Simulation summary

## Ta<sub>7</sub>Mo [C2/m]
rev-vdW-DF2 results
density of states within about 0.4 eV of the Fermi level: 1.200 states/eV per atom

## MgZn5STe2Se3 [Pm]
SevenNet-l3i5+D3(BJ) (machine-learned potential) results
shear modulus (Hill average): 16.87 GPa
Young's modulus (Hill average): 46.12 GPa
highest zone-centre vibration of the computed cell: 313.6 cm⁻¹
energy of mixing from MgZn5SSe5 and MgZn5STe5 in the Pm structure: 4.233 meV/atom
Poisson's ratio (Hill average): 0.367
longitudinal speed of sound in a polycrystal: 4.027 km/s

## Zn<sub>4</sub>SeTe<sub>3</sub> [P-43m], Te<sub>i</sub><sup>0</sup>, 32-atom cell
DFT (LDA) results
computed widest gap near the Fermi level: 0.963 eV
computed gap between filled and empty levels: 0.963 eV

## Co<sub>5</sub>Ga [C2/m]
PBEsol+SOC results
density of states within about 0.4 eV of the Fermi level: 1.212 states/eV per atom
largest spin moment on one atom: 1.527 μB
largest orbital moment on one atom, in size: 0.076 μB